Computed values

PBEsol run on CePd2Zn3 (P6/mmm) finished: density of states N(E) averaged over approximately EF ± 0.4 eV = 1.771 states/eV per atom, spin polarization ratio near the Fermi energy = 44.64 %, highest spin moment of any atom = 0.668 μ_B
r2SCAN run on HfTiN (#129) finished: average volume per atom = 13.6 Å^3/atom
r2SCAN run on ZnCu2SiTe3S (#7) finished: directionally averaged hole effective mass (harmonic mean) = 0.366 m_e, median optical transition energy E_med = 4.265 eV
r²SCAN+SOC run on HfTiZr2O2 (#1) finished: density of states N(E) averaged over approximately EF ± 0.4 eV = 0.326 states/eV per atom